First-principles data

α-manganese arsenide by r²SCAN => ε_1 at 633 nm -6.5, ε_2 at 633 nm 14
La2NiPdAs2 [P-6m2, #187] by r²SCAN => ε_1 at 633 nm 9.3, ε_2 at 633 nm 17
BaRhPdSi2 [I-4m2] by r²SCAN => ε_1 at 633 nm -5.6, ε_2 at 633 nm 10
SrPtAl2Ge [I4mm] by r²SCAN => ε_1 at 633 nm 9.7, ε_2 at 633 nm 20
Rh2AuIn [P4/mmm, #123] by r²SCAN => ε_1 at 633 nm -4.5, ε_2 at 633 nm 21
Pd4BiAs2 [P4_2/mnm, #136] by r²SCAN => ε_1 at 633 nm -6.3, ε_2 at 633 nm 23
LaMgCu [P-62m, #189] by r²SCAN => ε_1 at 633 nm -9.2, ε_2 at 633 nm 15
Mg4Pd2AgAu [R-3m, #166] by r²SCAN => ε_1 at 633 nm -12, ε_2 at 633 nm 5.4